## bare (110) face of tungsten, reaction C6H13F3NSi* → C3H4F3* + C3H9NSi* at a full inhibitor layer of (dimethylamino)dimethyl(3,3,3-trifluoropropyl)silane (bound by SiMe2(C2H4CF3)(NMe2) → SiC6H13NF3* + CH3*; 1.3 per nm²), surface cell area 1.48 nm²
r2SCAN+rVV10 results
Bader atomic charge of the Si atom taking part in the reaction, at the transition state: 1.38 e
Bader atomic charge of the C atom taking part in the reaction, at the transition state: -0.38 e
Bader atomic charge of the N atom taking part in the reaction, at the transition state: -1.47 e

## amorphous HfO2 with 6.7 OH/nm², reaction [CH3S]* + HfCl4 → Cl* + [CH3S]HfCl3 at a full inhibitor layer of methanethiol (bound by MeSH + OH* → CH3S* + H2O; 3.3 per nm²), less one molecule per cell,, surface cell area 1.19 nm²
r2SCAN+rVV10 results
remark: not checked against measurements; from a constrained structure, not a true saddle; one patch of a glass that a learned potential made; the true top may be higher
transition-state energy referenced to the reactants at infinite separation: -0.88 eV

## pristine (100) surface of TiN, (1,3-cyclohexadiene)(p-cymene)ruthenium adsorbed on a full inhibitor layer of bis(dimethylamino)dimethylsilane (bound by SiMe2(NMe2)2 → SiC4H12N* + C2H6N*; 1.1 per nm²), less one molecule per cell,, surface cell area 1.78 nm²
optB88-vdW//r2SCAN+rVV10 results
remark: not checked against measurements
energy change on adsorption of the intact molecule (negative if bound): -1.49 eV

## methylated amorphous SiO2 (a model of SiOCH), with 2.8 Si-CH3 and 1.4 OH per nm², carrying the product of O-H* + Ru(acac)2(CO)2 → O-Ru(acac)(CO)2* + Hacac, H2 adsorbed, 1.45 nm² surface unit cell, gas-phase pressure of 10 Pa
transition-state theory on r2SCAN+rVV10 results
remark: not checked against measurements; one patch of a glass that a learned potential made; the slab may have a lower form
log10 θeq of the intact molecule at 250 °C, neglecting reactions: -6.2